Within r2SCAN+rVV10, a free-standing Hf<sub>0.5</sub>Zr<sub>0.5</sub>O<sub>2</sub> slab (parent phase: antipolar orthorhombic Pbca, orientation: (001), cation layers: 6) (indexed on a 10.0 × 5.2 × 5.1 Å cell, Hf and Zr in alternate planes, with 2 × (O replaced by NH) on each face per 53 Å² cell) (remark: not checked against measurements) is found to have an average net cation charge from Bader analysis in cation layer 1 from the surface, mean of both surfaces of 2.53 e, an average net cation charge from Bader analysis in cation layer 2 from the surface, mean of both surfaces of 2.64 e and an average net cation charge from Bader analysis in cation layer 3 from the surface, mean of both surfaces of 2.67 e.